When CH on Se's site in free-standing monolayer PdSe2 (pentagonal) is calculated with rev-vdW-DF2 (remark: such values missed their lab check), the E(0/+) - E_VBM is -0.29 eV, the E_CBM - E(0/+) is 1.68 eV, the charge-state transition energy E(+1/0) on the absolute vacuum scale is -5.88 eV, the E(−/0) - E_VBM is 0.59 eV, the E_CBM - E(−/0) is 0.80 eV and the charge-state transition energy E(0/-1) on the absolute vacuum scale is -5.01 eV.